LaPtGe3 [P2/m], Al substituting for Ge (site 2 of 3), 16.7% Al by DFT-HSE06 → DOS within ~0.4 eV of EF 0.301 states/eV per atom
W3GeSi5 [Fmm2], In substituting for Si (next to 1 Ge, 4 Si and 5 W), 1 in 15 by DFT-HSE06 → DOS within ~0.4 eV of EF 0.165 states/eV per atom
TaMnGe [P-62m], (10-10) surface, 5.6 Å film by HSE12s (remark: doubtful: the result may owe much to the strain of another method's geometry) → net magnetization 1.0 Bohr magnetons per atom
ScWF6 [Fm-3m, no. 225], point defect Nb(W), 1 in 4 by DFT-PBEsol (remark: doubtful: a missing or small moment may come from starting with too little spin, or none) → DOS within ~0.4 eV of EF 0.898 states/eV per atom
ordered Sn0.5Ge0.125Si0.375 [P1, no. 1], neutral point defect V(Ge), 32-atom cell by DFT-r2SCAN → average outward displacement of the defect's nearest neighbors -0.516 angstrom, largest host-atom relaxation distance 2.254 angstrom
Ge2SeTe [R3m], sheet, 1 layer by DFT-HSE06 → calculated bandgap energy 1.1 eV
Ti3Au5 [P4/mmm, no. 123], (110) face, 4.8 Å film by DFT-HSE06 → calculated bandgap energy 0.0 eV
Co4Ni3Pt2Cu [Cm, no. 8] by PET-OMat-S (machine-learned potential) → arithmetic mean of the Voigt and Reuss shear moduli 76.99 GPa, VRH Young's modulus 204.1 GPa, maximum zone-centre vibrational frequency of the computational cell 274.8 cm^-1, mixing enthalpy with respect to Cm Co4Ni5Cu and Cm Co4Pt5Cu -23.95 meV atom⁻¹, Poisson's ratio (Hill) 0.326, polycrystalline longitudinal elastic wave velocity vl 5.003 km s⁻¹
TiSn3S3Se5 [Pm, no. 6] by HSE06+D3 → mean atomic volume 25 Å³/atom
Zr2Ni4ZnAl [P-3m1, no. 164], (10-10) face, 14.1 Å film by DFT-PBEsol → work function φ 3.9 eV
MnRh6Al5 [Cmmm], (010) surface, 6.3 Å film by DFT (LDA) → work function φ 4.9 eV
CuIn4AlO8 [F-43m, no. 216] by DFT-r2SCAN → a-axis lattice constant 8.871 angstrom
Rb2CdZn2S4 [C2/m], (010) surface, 7.7 Å film by DFT-r2SCAN → surface energy γ 0.5 J/m2
Zr2PtSi2 [Immm, no. 71], neutral point defect Zr(Si), 35-atom cell by DFT-r2SCAN → DOS within ~0.4 eV of EF 0.503 states/eV per atom
Li5NBr2 [Immm, no. 71], neutral point defect N(Br), 40-atom cell by DSH (remark: doubtful) → calculated maximum bandgap in the neighbourhood of the Fermi energy 3.240 eV
RuSe2 [C2/m, no. 12], 2D sheet, 1 layer by DFT (LDA) → ionization potential (IP) 5.0 eV
YNi4GaAl2 [R-3m, no. 166] by r²SCAN+rVV10 → DOS within ~0.2 eV of EF 0.374 states/eV per atom
Pb3ZnSTe3 [Amm2, no. 38] by DFT-PBEsol → mean atomic volume 31 Å³/atom
Ca2Au2Zn, slab cut parallel to the (100) plane, about 11 Å thick (on the ordered crystal's own axes) by BEEF-vdW → calculated bandgap energy 0.0 eV
Sb2Ga2O4SeS [I4mm, no. 107] by DFT-PBEsol → calculated bandgap energy 0.6 eV
Y4N2STe2 [C2/m, no. 12], (010) face, 7.9 Å film by DFT-HSE06 → mean distance to the closest neighbouring atom 2.388 angstrom, film thickness (nucleus to nucleus) 6.533 angstrom, minimum interatomic distance 2.069 angstrom
ordered Sc0.4Ga0.2Al0.4N [R3m, no. 160], point defect Cd(Al) (site 2 of 2), 1 in 8 by optB86b-vdW (remark: doubtful: it includes the strain energy of another functional's geometry) → substitution energy 5.9 eV
ordered GaP0.375As0.625 [Cm, no. 8], neutral point defect V(Ga) (site 6 of 8), 32-atom cell, from the pure elements by MACE-MPA-0 (machine-learned potential) → defect formation energy 2.5 eV
Fe2Ni5 [C2/c, no. 15] by HSE12s → net magnetization 1.6 Bohr magnetons per atom